{"compound": "NaCl-type SrO", "expt.": "band gap 5.8 eV", "method": "DD-r²SCANH with spin-orbit coupling", "calculated band-gap energy [eV]": 6.11}